First-principles data

Crystal  Space group  Theory  Rigidity modulus [GPa]  Modulus of elasticity [GPa]
MgZnTi2O6  R3  r²SCAN+rVV10  83  217